First-principles data

[r2SCAN+rVV10] initially bare Si(100), with buckled dimers (p(2×2)), after adsorbing 3.4 Cl per nm², 1.18 nm² cell: initial-state mean Bader charge of the surface silicon atoms that go on to bond 1 added Cl = -0.01 e, q_Si from Bader analysis, averaged over surface Si with 1 bonded added Cl, after modification = 0.72 e, pre-modification average Si–Si back-bond distance (bonds that remain unbroken) at surface Si sites that bind 1 added Cl = 2.352 Å, average length of the unbroken Si–Si back bonds after surface modification, for surface Si atoms with 1 added Cl attached = 2.374 Å
[r2SCAN+rVV10] pristine m-HfO2(-111) after substitution of S for 10.7 O/nm², simulation cell with a 1.31 nm² cross-section parallel to the surface (remark: a rebuilt layer, which a real surface needn't reach): initial-state mean Bader charge of the surface hafnium atoms that go on to bond 3 added S = 2.69 e, q_Hf from Bader analysis, averaged over surface Hf with 3 bonded added S, after modification = 2.50 e, mean d(Hf–O) of intact back bonds, pre-modification, surface Hf receiving 3 added S = 2.174 Å, post-modification average Hf–O back-bond distance (unbroken bonds) at surface Hf sites with 3 added S = 2.108 Å
[r2SCAN+rVV10] initially clean Al(111) after adsorption of 10.9 H atoms per nm², simulation cell with a 0.83 nm² cross-section parallel to the surface (remark: a rebuilt layer, which a real surface needn't reach): mean Bader charge of lifted surface Al bonded to 4 H from the added atoms, before modification = 0.01 e, mean q_Bader(Al) after modification, lifted surface Al bonded to 4 added H atoms = 2.29 e, mean length before the modification step of the back bonds to aluminum that remain intact, at a lifted surface aluminum atom bonded to 4 of the added hydrogen atoms = 2.820 Å, final (post-modification) average length of the surviving Al–Al back bonds of a lifted surface Al that has gained 4 H from the added atoms = 3.027 Å
[r2SCAN+rVV10] a rearranged form of amorphous InGaZnO4 with OH, after adsorbing 0.9 HF per nm², 1.16 nm² cell (remark: one patch of a glass that a learned potential made): initial-state mean Bader charge of the surface oxygen atoms that go on to bond 1 added H = -1.25 e, q_O from Bader analysis, averaged over surface O with 1 bonded added H, after modification = -1.27 e, mean d(O–Ga) of intact back bonds, pre-modification, surface O receiving 1 added H = 1.800 Å, post-modification average O–Ga back-bond distance (unbroken bonds) at surface O sites with 1 added H = 1.916 Å
[r2SCAN+rVV10] pristine m-ZrO2(-111) after substitution of S for 5.3 O/nm², simulation cell with a 1.33 nm² cross-section parallel to the surface: initial-state mean Bader charge of the surface zirconium atoms that go on to bond 2 added S = 2.65 e, q_Zr from Bader analysis, averaged over surface Zr with 2 bonded added S, after modification = 2.51 e, mean d(Zr–O) of intact back bonds, pre-modification, surface Zr receiving 2 added S = 2.158 Å, post-modification average Zr–O back-bond distance (unbroken bonds) at surface Zr sites with 2 added S = 2.132 Å
[r2SCAN+rVV10] OH-covered am-Al2O3 in a rearranged geometry, with 3.6 × 10¹⁴ OH/cm² replaced by Cl, simulation cell with a 1.11 nm² cross-section parallel to the surface (remark: a rebuilt layer, which a real surface needn't reach; one patch of a glass that a learned potential made): initial-state mean Bader charge of the surface aluminum atoms that go on to bond 1 added Cl = 2.58 e, q_Al from Bader analysis, averaged over surface Al with 1 bonded added Cl, after modification = 2.56 e, mean d(Al–O) of intact back bonds, pre-modification, surface Al receiving 1 added Cl = 1.822 Å, post-modification average Al–O back-bond distance (unbroken bonds) at surface Al sites with 1 added Cl = 1.850 Å
[r2SCAN+rVV10] initially bare Cu(111), after adsorbing 9.1 Cl per nm², 0.66 nm² cell: initial-state mean Bader charge of the surface copper atoms that go on to bond 1 added Cl = -0.03 e, q_Cu from Bader analysis, averaged over surface Cu with 1 bonded added Cl, after modification = 0.19 e, pre-modification average Cu–Cu back-bond distance (bonds that remain unbroken) at surface Cu sites that bind 1 added Cl = 2.513 Å, average length of the unbroken Cu–Cu back bonds after surface modification, for surface Cu atoms with 1 added Cl attached = 2.496 Å
[r2SCAN+rVV10] restructured amorphous Si3N4 surface bearing NH2 and NH following uptake of 0.9 HCl per nm², simulation cell with a 1.16 nm² cross-section parallel to the surface (remark: a rebuilt layer, which a real surface needn't reach; one patch of a glass that a learned potential made): initial-state mean Bader charge of the surface silicon atoms that go on to bond 1 added Cl = 3.21 e, q_Si from Bader analysis, averaged over surface Si with 1 bonded added Cl, after modification = 3.17 e, mean d(Si–N) of intact back bonds, pre-modification, surface Si receiving 1 added Cl = 1.709 Å, post-modification average Si–N back-bond distance (unbroken bonds) at surface Si sites with 1 added Cl = 1.716 Å
[r2SCAN+rVV10] Ir(111), with a quarter layer of O in fcc hollows (2×2), after adsorbing 11.8 Cl per nm², 1.02 nm² cell (remark: a rebuilt layer, which a real surface needn't reach; r2SCAN+rVV10's magnetism here may be an artefact): initial-state mean Bader charge of the surface iridium atoms that go on to bond 1 added Cl = 0.15 e, q_Ir from Bader analysis, averaged over surface Ir with 1 bonded added Cl, after modification = 0.27 e, mean length of the intact back bonds to Ir, O before the modification (surface Ir bonded to 1 Cl of the added atoms) = 2.687 Å, mean length of the intact back bonds to Ir, O after the modification (surface Ir bonded to 1 Cl of the added atoms) = 2.665 Å
[r2SCAN+rVV10] initially bare GaAs(110), after adsorbing 5.9 Cl per nm², 1.35 nm² cell (remark: a rebuilt layer, which a real surface needn't reach): mean Bader charge of lifted surface Ga bonded to 2 Cl from the added atoms, before modification = 0.68 e, mean q_Bader(Ga) after modification, lifted surface Ga bonded to 2 added Cl atoms = 1.11 e, ⟨d(Ga–As)⟩ before modification (unbroken back bonds, lifted surface Ga bound to 2 added Cl) = 2.417 Å, mean d(Ga–As) of intact back bonds after modification (lifted surface Ga bearing 2 added Cl) = 2.507 Å
[r2SCAN+rVV10] initially clean w-ZnO(10-10) after exchanging 0.7 O per nm² for 2 Br each, simulation cell with a 1.34 nm² cross-section parallel to the surface: initial-state mean Bader charge of the surface zinc atoms that go on to bond 1 added Br = 1.26 e, q_Zn from Bader analysis, averaged over surface Zn with 1 bonded added Br, after modification = 1.24 e, mean d(Zn–O) of intact back bonds, pre-modification, surface Zn receiving 1 added Br = 1.929 Å, post-modification average Zn–O back-bond distance (unbroken bonds) at surface Zn sites with 1 added Br = 1.957 Å
[r2SCAN+rVV10] Si0.5Ge0.5(100)-2×1 with one H per dimer atom, post-replacement of 4.9 H/nm² with F, simulation cell with a 1.23 nm² cross-section parallel to the surface (remark: a rebuilt layer, which a real surface needn't reach; one random arrangement of the alloy): initial-state mean Bader charge of the surface silicon atoms that go on to bond 1 added F = 0.86 e, q_Si from Bader analysis, averaged over surface Si with 1 bonded added F, after modification = 1.04 e, mean back-bond length before the modification step for surface silicon that takes up 1 added F (only bonds to germanium and silicon that remain intact) = 2.394 Å, mean bond distance ⟨r⟩ after surface treatment for the surviving backbonds to Ge and Si of a surface Si atom with 1 newly attached F = 2.465 Å
[r2SCAN+rVV10] initially bare α-quartz SiO2(0001), closed by siloxane bridges, after adsorbing 4.9 HBr per nm², 1.44 nm² cell (remark: a rebuilt layer, which a real surface needn't reach): initial-state mean Bader charge of the surface silicon atoms that go on to bond 1 added Br = 3.35 e, q_Si from Bader analysis, averaged over surface Si with 1 bonded added Br, after modification = 3.24 e, mean d(Si–O) of intact back bonds, pre-modification, surface Si receiving 1 added Br = 1.606 Å, post-modification average Si–O back-bond distance (unbroken bonds) at surface Si sites with 1 added Br = 1.608 Å
[r2SCAN+rVV10] AlN(10-10), with one NH2 on each top Al and one H on each top N, after adsorbing 4.3 HF per nm², simulation cell with a 0.93 nm² cross-section parallel to the surface: initial-state mean Bader charge of the surface aluminum atoms that go on to bond 1 added F = 2.51 e, q_Al from Bader analysis, averaged over surface Al with 1 bonded added F, after modification = 2.53 e, mean d(Al–N) of intact back bonds, pre-modification, surface Al receiving 1 added F = 1.898 Å, post-modification average Al–N back-bond distance (unbroken bonds) at surface Al sites with 1 added F = 1.905 Å
[r2SCAN+rVV10] fluorinated bixbyite In2O3(111), with 3.4 bridging F per nm², after adsorbing 3.4 HF per nm², 1.78 nm² cell (remark: a rebuilt layer, which a real surface needn't reach): initial-state mean Bader charge of the surface oxygen atoms that go on to bond 1 added H = -1.25 e, q_O from Bader analysis, averaged over surface O with 1 bonded added H, after modification = -1.25 e, mean d(O–In) of intact back bonds, pre-modification, surface O receiving 1 added H = 2.148 Å, post-modification average O–In back-bond distance (unbroken bonds) at surface O sites with 1 added H = 2.224 Å
[r2SCAN+rVV10] initially clean Mo(110) after adsorption of 3.6 H atoms per nm², simulation cell with a 0.84 nm² cross-section parallel to the surface: initial-state mean Bader charge of the surface molybdenum atoms that go on to bond 1 added H = -0.07 e, q_Mo from Bader analysis, averaged over surface Mo with 1 bonded added H, after modification = 0.09 e, pre-modification average Mo–Mo back-bond distance (bonds that remain unbroken) at surface Mo sites that bind 1 added H = 2.695 Å, average length of the unbroken Mo–Mo back bonds after surface modification, for surface Mo atoms with 1 added H attached = 2.704 Å
[r2SCAN+rVV10] rearranged, fluorinated (110) surface of rutile TiO2 with terminal and bridging fluorine, after adsorbing 1.7 molecules of HF per square nanometer, simulation cell with a 1.15 nm² cross-section parallel to the surface (remark: a rebuilt layer, which a real surface needn't reach; sensitive to the slab's thickness): initial-state mean Bader charge of the surface titanium atoms that go on to bond 1 added F = 2.36 e, q_Ti from Bader analysis, averaged over surface Ti with 1 bonded added F, after modification = 2.39 e, ⟨d⟩ before modification (intact back bonds to F and O, surface Ti receiving 1 added F) = 2.009 Å, mean back-bond length after the modification step for surface titanium bearing 1 added F (intact bonds to fluorine and oxygen only) = 1.947 Å
[r2SCAN+rVV10] initially bare NiSi(010), in the setting Pnma, whose b is the shortest axis, after adsorbing 10.6 Br per nm², 1.13 nm² cell (remark: a rebuilt layer, which a real surface needn't reach; the starting surface has a lower form): initial-state mean Bader charge of the surface silicon atoms that go on to bond 1 added Br = 0.29 e, q_Si from Bader analysis, averaged over surface Si with 1 bonded added Br, after modification = 0.91 e, mean back-bond length before the modification step for surface silicon that takes up 1 added Br (only bonds to nickel and silicon that remain intact) = 2.372 Å, mean bond distance ⟨r⟩ after surface treatment for the surviving backbonds to Ni and Si of a surface Si atom with 1 newly attached Br = 2.298 Å
[r2SCAN+rVV10] initially bare cubic TaN(100), after replacing 1.3 N per nm² by O, 0.77 nm² cell (remark: a rebuilt layer, which a real surface needn't reach; r2SCAN+rVV10's magnetism here may be an artefact; the starting surface has a lower form): initial-state mean Bader charge of the surface tantalum atoms that go on to bond 1 added O = 1.90 e, q_Ta from Bader analysis, averaged over surface Ta with 1 bonded added O, after modification = 2.52 e, mean d(Ta–N) of intact back bonds, pre-modification, surface Ta receiving 1 added O = 2.220 Å, post-modification average Ta–N back-bond distance (unbroken bonds) at surface Ta sites with 1 added O = 2.208 Å
[r2SCAN+rVV10] initially bare Ni(111), after adsorbing 1.6 H per nm², 0.62 nm² cell: initial-state mean Bader charge of the surface nickel atoms that go on to bond 1 added H = -0.04 e, q_Ni from Bader analysis, averaged over surface Ni with 1 bonded added H, after modification = 0.04 e, pre-modification average Ni–Ni back-bond distance (bonds that remain unbroken) at surface Ni sites that bind 1 added H = 2.446 Å, average length of the unbroken Ni–Ni back bonds after surface modification, for surface Ni atoms with 1 added H attached = 2.456 Å